{"compound": "clean (0001) face of Al2O3 in the alpha phase", "system": "F atom (bonded to W, and to Al of the surface; F-W 2.22 Å, F-surface Al 1.75 Å) of intact adsorbed WF6, at a coverage of 0.73/nm²", "method": "HSE06 ΔSCF on r²SCAN+rVV10 geometries", "remark": "its lab check passed, but had no case like this; partly dissociated, with a bond stretched by over 18%; at best metastable, as a reacted form is lower; a bond of the surface opens", "F 1s core-electron binding energy (CEBE) from the adsorbate-free substrate's vacuum level on a scale anchored to one measured line [eV]": 691.24}
{"compound": "AlMe2Cl adsorbed on bare Ir(111)", "system": "coverage 0.98 per nm², intact", "method": "r²SCAN+rVV10", "remark": "partly dissociated, with a bond stretched by over 18%", "adsorption-induced deformation energy of the surface [eV]": 0.36, "deformation energy of the adsorbate [eV]": 2.64, "interaction energy of the strained adsorbate and surface in the distortion/interaction analysis [eV]": -5.43, "ΔE_c,nl on adsorption (nonlocal dispersion term) [eV]": -0.60}
{"compound": "gas-phase dissociation Si(OH)3(OMe) → Si(OH)3 + OCH3", "method": "PBE0-D3(BJ)//ωB97X-D3(BJ)", "remark": "not checked against measurements", "bond strength (BDE, 0 K) [eV]": 5.00}
{"compound": "Ti-doped InGaZnO4 (R3m, 6.25% of Zn sites, 7.7×10²⁰ cm⁻³)", "system": "crystal with separate Ga and Zn layers, neutral dopants in a periodic supercell, undoped r2SCAN lattice parameters, without SOC", "method": "LAK on r²SCAN geometries", "remark": "not checked against measurements", "Fermi energy measured from the bottom of the conduction band for rigid filling of the undoped host bands with as many electrons [eV]": 1.387, "D(E_F) for rigid bands of the pure host at matched electron density [per eV per cm³]": 2.2e+21}
{"compound": "4H-SiC", "space_group": "P63mc", "system": "interstitial N next to interstitial O, 4H polytype, charge 0, spin 1/2, about Cs symmetry, nucleus: N with 1 C at 1.35 Å and 2 Si at 1.72 to 1.83 Å, part of the defect and with the most spin", "method": "r²SCAN on HSE06 geometries", "remark": "this charge is never the stable one", "C_Q(¹⁴N) [MHz]": -1.06, "spin density integrated over the atom's Voronoi cell [electrons]": 0.340}
{"compound": "monoclinic IGZO (InGaZnO4)", "space_group": "No. 10", "system": "nitrogen-aluminum pair (N_{O}–Al_{Zn}), Ga and Zn ordered in rows, charge 0, on the O site with 2 Ga at 1.89 to 1.90 Å and 2 Zn at 1.99 to 2.34 Å, atom: Ga with 1 N at 1.89 Å and 3 O at 1.89 to 1.90 Å, 1.9 Å from the defect", "method": "PBEsol ΔSCF on r²SCAN geometries", "remark": "such values missed their lab check, which had only other elements", "ΔBE(Ga 2p) vs. defect-free bulk [eV]": -0.26}
{"compound": "GaN(10-10)-supported Ni_6 cluster (bare support)", "system": "lowest-lying isomer found, unreacted with the support", "method": "HSE06+D3(BJ)//r²SCAN+rVV10", "remark": "the same calculation in r2SCAN+rVV10 missed its lab check; the program warned about an electronic state; the flat form isn't level", "binding energy per atom relative to isolated adatoms (positive = bound) [eV]": 0.60, "cohesive energy per atom of the adsorbed cluster, including its bonding to the surface, vs. free atoms (positive = bound) [eV]": 3.08, "fragmentation energy, N → 4 + 2 atoms, both fragments adsorbed [eV]": 0.55}
{"compound": "single Cl-for-O substitution in an amorphous oxide with cation composition In:Ga:Zn = 5:1:6", "system": "O site, first-shell Zn at 1.91, 1.93, 1.94 and 1.98 Å in the undefected cell", "method": "HSE06", "remark": "a learned potential made the glass; not checked against measurements; one site in one model", "O vacancy filling energy relative to ½Cl2 (q = 0 empty, q = +1 filled, E_F at the CBM, negative if exothermic) [eV]": -1.61, "O vacancy filling energy relative to ½Cl2 (q = +2 empty, q = +1 filled, E_F at the CBM, negative if exothermic) [eV]": -1.79}
{"compound": "gas-phase dissociative electron attachment e⁻ + InEt(hmds) → In(hmds)⁻ + C2H5", "system": "hmds: bis(trimethylsilyl)amido", "method": "ωB97M-V//ωB97X-D3(BJ)", "remark": "not checked against measurements", "thermochemical reaction threshold ΔE(0 K) [eV]": 0.23}
{"compound": "Si(100)-(2×1) with two H per dimer, one on each dimer atom", "system": "reaction Si-H* + PCl3 → Si-Cl* + PHCl2, 1.18 nm² surface unit cell", "method": "HSE06-D3(BJ)//r²SCAN+rVV10", "remark": "r2SCAN+rVV10 missed its lab check on barriers", "E_a from the adsorbed state [eV]": 1.34, "transition-state energy relative to the separated reactants [eV]": 0.87}
{"compound": "the reaction H2O* + O* → 2 OH* on Ni(111)", "method": "harmonic transition-state theory on rev-vdW-DF2", "remark": "this method missed its lab check on barriers; a lower minimum lies just before the saddle", "lg(k_f/s⁻¹) at 200 °C, site-normalised, unit coverages": 8.7, "lg(k_f/s⁻¹) at 300 °C, site-normalised, unit coverages": 9.2, "lg(k_f/s⁻¹) at 400 °C, site-normalised, unit coverages": 9.6}
{"compound": "trigonal Al3Pt2", "space_group": "No. 164", "system": "platinum vacancy", "method": "r²SCAN + transition-state theory with r²SCAN vibrations", "remark": "this method missed its lab check on diffusion in compounds; a lower path may exist", "log10 D_d ∥ c (defect diffusivity in cm²/s, T = 300 °C)": -27.5}
{"compound": "amorphous SiO2 of ordinary density, built by bond switching", "system": "one CO molecule, at one cell's lowest site, centred 3.27 Å from the nearest atom of the undisturbed glass, closest contact C to O 3.09 Å, at rest", "method": "r²SCAN+rVV10", "remark": "the glass is a bond-switching model", "highest harmonic vibrational wavenumber of the guest in the rigid glass [cm^-1]": 2180, "2nd highest harmonic eigenfrequency of the guest with the glass immobilised [cm^-1]": 130, "harmonic vibrational frequency of the guest's 3rd highest mode with the glass atoms frozen [cm^-1]": 80, "4th highest harmonic frequency of the guest (host atoms fixed) [cm^-1]": 70, "5th highest harmonic frequency of the guest (host atoms fixed) [cm^-1]": 50, "6th highest harmonic frequency of the guest (host atoms fixed) [cm^-1]": 40}
{"compound": "orthorhombic Ru2Si", "space_group": "No. 62", "method": "LAK", "remark": "not checked against measurements", "ballistic-limit conductance per cross-sectional area, current crossing the (001) plane [×10¹⁵ S/m²]": 0.541, "ballistic-limit conductance per cross-sectional area, current crossing the (100) plane [×10¹⁵ S/m²]": 0.491, "ballistic-limit conductance per cross-sectional area, current crossing the (010) plane [×10¹⁵ S/m²]": 0.761, "ballistic-limit conductance per cross-sectional area, current crossing the (110) plane [×10¹⁵ S/m²]": 0.656, "ballistic-limit conductance per cross-sectional area, current crossing the (101) plane [×10¹⁵ S/m²]": 0.539, "ballistic-limit conductance per cross-sectional area, current crossing the (011) plane [×10¹⁵ S/m²]": 0.705}
{"compound": "isolated Cu⁰–Cs⁰ atom pair", "system": "lowest electronic state found, unrestricted calculation", "method": "scalar-relativistic Hartree-Fock", "remark": "the basis may hold a barely bound electron too tightly; unlike r2SCAN's", "number of unpaired electrons (n_α − n_β) at r = 0.4 Å": 2}
{"compound": "bare W(110) slab", "system": "reaction Mo(MeCp)(CO)2(NO) → O* + C8H7MoNO2* (Mo(MeCp)(CO)2(NO) = dicarbonyl(methylcyclopentadienyl)(nitrosyl)molybdenum) at a full inhibitor layer of aniline (bound by aniline → C6H6N* + ½ H2; 2.0 per nm²), 1.48 nm² supercell, gas pressure 10 Pa", "method": "transition-state theory on r²SCAN+rVV10", "remark": "not checked against measurements; an upper limit; with estimated vibrations", "log10 of the reaction probability per impingement at T = 250 °C": 0.0}